Computed values

According to DFT (r2SCAN), hexagonal Al3CoSc3Si2 [P-62m] (remark: metallic, and in good metals electrons carry most of the heat) has an electronic thermal conductivity from the Wiedemann–Franz law at room temperature of 24 W/m-K, a bulk-to-shear modulus ratio of 1.25, a longitudinal speed of sound of 7.99 km s⁻¹, a transverse elastic wave velocity vt of 4.97 km s⁻¹, an average sound velocity of 5.48 km s⁻¹, a characteristic Debye temperature Θ of 642 K and a minimum phonon thermal conductivity of 1.5 W/m-K.

According to DFT (r2SCAN), rhombohedral Ga4PtNi3 [R3] (remark: metallic, and in good metals electrons carry most of the heat) has an electronic thermal conductivity from the Wiedemann–Franz law at room temperature of 31 W/m-K, a bulk-to-shear modulus ratio of 2.52, a longitudinal speed of sound of 4.99 km s⁻¹, a transverse elastic wave velocity vt of 2.54 km s⁻¹, an average sound velocity of 2.85 km s⁻¹, a characteristic Debye temperature Θ of 360 K and a minimum phonon thermal conductivity of 1.0 W/m-K.

At the DFT (r2SCAN) level, cubic Tl3Tm [Pm-3m] (remark: metallic, and in good metals electrons carry most of the heat) shows an electronic thermal conductivity from the Wiedemann–Franz law at room temperature of 43 W/m-K, a bulk-to-shear modulus ratio of 3.64, a longitudinal speed of sound of 2.46 km s⁻¹, a transverse elastic wave velocity vt of 1.10 km s⁻¹, an average sound velocity of 1.25 km s⁻¹, a characteristic Debye temperature Θ of 125 K and a minimum phonon thermal conductivity of 0.30 W/m-K.

At the DFT (r2SCAN) level, Ni2PdPtSi2 [P4mm] (remark: metallic, and in good metals electrons carry most of the heat) shows an electronic thermal conductivity from the Wiedemann–Franz law at room temperature of 67 W/m-K, a bulk-to-shear modulus ratio of 2.80, a longitudinal speed of sound of 5.53 km s⁻¹, a transverse elastic wave velocity vt of 2.72 km s⁻¹, an average sound velocity of 3.05 km s⁻¹, a characteristic Debye temperature Θ of 391 K and a minimum phonon thermal conductivity of 1.1 W/m-K.

According to DFT (r2SCAN), Y2HfN3 [I4/mmm] (remark: metallic, and in good metals electrons carry most of the heat) has an electronic thermal conductivity from the Wiedemann–Franz law at room temperature of 41 W/m-K, a bulk-to-shear modulus ratio of 1.34, a longitudinal speed of sound of 6.93 km s⁻¹, a transverse elastic wave velocity vt of 4.24 km s⁻¹, an average sound velocity of 4.68 km s⁻¹, a characteristic Debye temperature Θ of 586 K and a minimum phonon thermal conductivity of 1.5 W/m-K.

At the DFT (r2SCAN) level, rhombohedral GaIr3Y2 [R-3m] (remark: metallic, and in good metals electrons carry most of the heat) shows an electronic thermal conductivity from the Wiedemann–Franz law at room temperature of 20 W/m-K, a bulk-to-shear modulus ratio of 2.60, a longitudinal speed of sound of 4.55 km s⁻¹, a transverse elastic wave velocity vt of 2.29 km s⁻¹, an average sound velocity of 2.57 km s⁻¹, a characteristic Debye temperature Θ of 293 K and a minimum phonon thermal conductivity of 0.74 W/m-K.

According to DFT (r2SCAN), hexagonal ZrScN [P-6m2] (remark: metallic, and in good metals electrons carry most of the heat) has an electronic thermal conductivity from the Wiedemann–Franz law at room temperature of 15 W/m-K, a bulk-to-shear modulus ratio of 1.84, a longitudinal speed of sound of 6.41 km s⁻¹, a transverse elastic wave velocity vt of 3.60 km s⁻¹, an average sound velocity of 4.01 km s⁻¹, a characteristic Debye temperature Θ of 474 K and a minimum phonon thermal conductivity of 1.2 W/m-K.

According to DFT (r2SCAN), orthorhombic ZnRhCa [Imma] (remark: metallic, and in good metals electrons carry most of the heat) has an electronic thermal conductivity from the Wiedemann–Franz law at room temperature of 28 W/m-K, a bulk-to-shear modulus ratio of 2.62, a longitudinal speed of sound of 4.68 km s⁻¹, a transverse elastic wave velocity vt of 2.35 km s⁻¹, an average sound velocity of 2.64 km s⁻¹, a characteristic Debye temperature Θ of 300 K and a minimum phonon thermal conductivity of 0.76 W/m-K.

According to DFT (r2SCAN), Sr2CaAl [P4mm] (remark: metallic, and in good metals electrons carry most of the heat) has an electronic thermal conductivity from the Wiedemann–Franz law at room temperature of 22 W/m-K, a bulk-to-shear modulus ratio of 1.28, a longitudinal speed of sound of 4.00 km s⁻¹, a transverse elastic wave velocity vt of 2.48 km s⁻¹, an average sound velocity of 2.73 km s⁻¹, a characteristic Debye temperature Θ of 238 K and a minimum phonon thermal conductivity of 0.43 W/m-K.

At the DFT (r2SCAN) level, tetragonal ZnAuCa4 [P4/mmm] (remark: metallic, and in good metals electrons carry most of the heat) shows an electronic thermal conductivity from the Wiedemann–Franz law at room temperature of 39 W/m-K, a bulk-to-shear modulus ratio of 1.84, a longitudinal speed of sound of 3.61 km s⁻¹, a transverse elastic wave velocity vt of 2.03 km s⁻¹, an average sound velocity of 2.26 km s⁻¹, a characteristic Debye temperature Θ of 217 K and a minimum phonon thermal conductivity of 0.44 W/m-K.

At the DFT (r2SCAN) level, MnP-type CoP (remark: metallic, and in good metals electrons carry most of the heat) shows an electronic thermal conductivity from the Wiedemann–Franz law at room temperature of 24 W/m-K, a bulk-to-shear modulus ratio of 1.69, a longitudinal speed of sound of 7.35 km s⁻¹, a transverse elastic wave velocity vt of 4.23 km s⁻¹, an average sound velocity of 4.70 km s⁻¹, a characteristic Debye temperature Θ of 623 K and a minimum phonon thermal conductivity of 1.7 W/m-K.

At the DFT (r2SCAN) level, tetragonal Al5Rh4Ta [P4/mmm] (remark: metallic, and in good metals electrons carry most of the heat) shows an electronic thermal conductivity from the Wiedemann–Franz law at room temperature of 55 W/m-K, a bulk-to-shear modulus ratio of 1.85, a longitudinal speed of sound of 6.31 km s⁻¹, a transverse elastic wave velocity vt of 3.54 km s⁻¹, an average sound velocity of 3.94 km s⁻¹, a characteristic Debye temperature Θ of 488 K and a minimum phonon thermal conductivity of 1.3 W/m-K.

At the DFT (r2SCAN) level, monoclinic ZrHfO [P2_1/c] (remark: metallic, and in good metals electrons carry most of the heat) shows an electronic thermal conductivity from the Wiedemann–Franz law at room temperature of 17 W/m-K, a bulk-to-shear modulus ratio of 1.56, a longitudinal speed of sound of 5.63 km s⁻¹, a transverse elastic wave velocity vt of 3.31 km s⁻¹, an average sound velocity of 3.67 km s⁻¹, a characteristic Debye temperature Θ of 437 K and a minimum phonon thermal conductivity of 1.1 W/m-K.

According to DFT (r2SCAN), orthorhombic Sn2Y [Cmcm] (remark: metallic, and in good metals electrons carry most of the heat) has an electronic thermal conductivity from the Wiedemann–Franz law at room temperature of 35 W/m-K, a bulk-to-shear modulus ratio of 1.55, a longitudinal speed of sound of 4.12 km s⁻¹, a transverse elastic wave velocity vt of 2.43 km s⁻¹, an average sound velocity of 2.69 km s⁻¹, a characteristic Debye temperature Θ of 269 K and a minimum phonon thermal conductivity of 0.56 W/m-K.

At the DFT (r2SCAN) level, tetragonal ordered RhIn0.2Al0.8 [P4/mmm] (remark: metallic, and in good metals electrons carry most of the heat) shows an electronic thermal conductivity from the Wiedemann–Franz law at room temperature of 110 W/m-K, a bulk-to-shear modulus ratio of 1.96, a longitudinal speed of sound of 6.20 km s⁻¹, a transverse elastic wave velocity vt of 3.42 km s⁻¹, an average sound velocity of 3.81 km s⁻¹, a characteristic Debye temperature Θ of 472 K and a minimum phonon thermal conductivity of 1.3 W/m-K.

At the DFT (r2SCAN) level, hexagonal InV2C [P6_3/mmc] (remark: metallic, and in good metals electrons carry most of the heat) shows an electronic thermal conductivity from the Wiedemann–Franz law at room temperature of 28 W/m-K, a bulk-to-shear modulus ratio of 1.48, a longitudinal speed of sound of 6.64 km s⁻¹, a transverse elastic wave velocity vt of 3.96 km s⁻¹, an average sound velocity of 4.39 km s⁻¹, a characteristic Debye temperature Θ of 552 K and a minimum phonon thermal conductivity of 1.4 W/m-K.

According to DFT (r2SCAN), orthorhombic Al5Ru6Nb [Immm] (remark: metallic, and in good metals electrons carry most of the heat) has an electronic thermal conductivity from the Wiedemann–Franz law at room temperature of 38 W/m-K, a bulk-to-shear modulus ratio of 1.96, a longitudinal speed of sound of 6.76 km s⁻¹, a transverse elastic wave velocity vt of 3.72 km s⁻¹, an average sound velocity of 4.15 km s⁻¹, a characteristic Debye temperature Θ of 516 K and a minimum phonon thermal conductivity of 1.4 W/m-K.

At the DFT (r2SCAN) level, tetragonal Al2Zn2Mg [I4/mmm] (remark: metallic, and in good metals electrons carry most of the heat) shows an electronic thermal conductivity from the Wiedemann–Franz law at room temperature of 90 W/m-K, a bulk-to-shear modulus ratio of 2.25, a longitudinal speed of sound of 5.41 km s⁻¹, a transverse elastic wave velocity vt of 2.86 km s⁻¹, an average sound velocity of 3.19 km s⁻¹, a characteristic Debye temperature Θ of 366 K and a minimum phonon thermal conductivity of 0.92 W/m-K.

According to DFT (r2SCAN), tetragonal In5RhSc [P4/mmm] (remark: metallic, and in good metals electrons carry most of the heat) has an electronic thermal conductivity from the Wiedemann–Franz law at room temperature of 48 W/m-K, a bulk-to-shear modulus ratio of 2.35, a longitudinal speed of sound of 4.07 km s⁻¹, a transverse elastic wave velocity vt of 2.12 km s⁻¹, an average sound velocity of 2.37 km s⁻¹, a characteristic Debye temperature Θ of 253 K and a minimum phonon thermal conductivity of 0.59 W/m-K.

At the DFT (r2SCAN) level, orthorhombic AgRuMg4La2 [Amm2] (remark: metallic, and in good metals electrons carry most of the heat) shows an electronic thermal conductivity from the Wiedemann–Franz law at room temperature of 13 W/m-K, a bulk-to-shear modulus ratio of 2.08, a longitudinal speed of sound of 3.95 km s⁻¹, a transverse elastic wave velocity vt of 2.14 km s⁻¹, an average sound velocity of 2.38 km s⁻¹, a characteristic Debye temperature Θ of 245 K and a minimum phonon thermal conductivity of 0.54 W/m-K.

At the DFT (r2SCAN) level, Sc4Mg3Ru [P4/mmm] (remark: metallic, and in good metals electrons carry most of the heat) shows a carrier thermal conductivity LσT at room temperature calculated with PBEsol of 22 W/m-K, a bulk-to-shear modulus ratio of 1.69, a longitudinal speed of sound of 5.73 km s⁻¹, a transverse elastic wave velocity vt of 3.30 km s⁻¹, an average sound velocity of 3.66 km s⁻¹, a characteristic Debye temperature Θ of 391 K and a minimum phonon thermal conductivity of 0.88 W/m-K.

At the DFT (r2SCAN) level, Ir3Si2 [P-3m1] (remark: metallic, and in good metals electrons carry most of the heat) shows an electronic thermal conductivity from the Wiedemann–Franz law at room temperature of 190 W/m-K, a bulk-to-shear modulus ratio of 2.33, a longitudinal speed of sound of 5.28 km s⁻¹, a transverse elastic wave velocity vt of 2.76 km s⁻¹, an average sound velocity of 3.09 km s⁻¹, a characteristic Debye temperature Θ of 380 K and a minimum phonon thermal conductivity of 1.0 W/m-K.

According to DFT (r2SCAN), orthorhombic SnGaLa2 [Amm2] (remark: metallic, and in good metals electrons carry most of the heat) has an electronic thermal conductivity from the Wiedemann–Franz law at room temperature of 7.6 W/m-K, a bulk-to-shear modulus ratio of 1.62, a longitudinal speed of sound of 4.04 km s⁻¹, a transverse elastic wave velocity vt of 2.35 km s⁻¹, an average sound velocity of 2.61 km s⁻¹, a characteristic Debye temperature Θ of 249 K and a minimum phonon thermal conductivity of 0.50 W/m-K.

At the DFT (r2SCAN) level, hexagonal AuNb2C [P6_3/mmc] (remark: metallic, and in good metals electrons carry most of the heat) shows an electronic thermal conductivity from the Wiedemann–Franz law at room temperature of 36 W/m-K, a bulk-to-shear modulus ratio of 2.58, a longitudinal speed of sound of 5.31 km s⁻¹, a transverse elastic wave velocity vt of 2.68 km s⁻¹, an average sound velocity of 3.01 km s⁻¹, a characteristic Debye temperature Θ of 364 K and a minimum phonon thermal conductivity of 0.98 W/m-K.